DFT results

We ran optB86b-vdW on a bilayer of BiTeI (Te-Bi-I from the bottom) on BiTeI (I-Bi-Te from the bottom) in AcB CaB stacking (atomic planes listed from the bottom, A/B/C for anions and a/b/c for cations) (remark: not checked against measurements) and found that its electrostatic potential difference (vacuum above minus vacuum below) is -49.9 mV, its rigid-layer shear mode frequency is 14.1 1/cm, its ω_LBM (rigid layers) is 22.7 1/cm and its interlayer electrostatic potential difference (top minus bottom, averaged over each layer's atoms) is -47.4 mV.
We ran optB86b-vdW on a bilayer of GaSe-type GaInS2 (S-In-Ga-S from the bottom) on GaSe in AbbA AbbA stacking (atomic planes listed from the bottom, A/B/C for anions, layers strained to share one in-plane unit cell) (remark: not checked against measurements) and found that its electrostatic potential difference (vacuum above minus vacuum below) is 260.6 mV.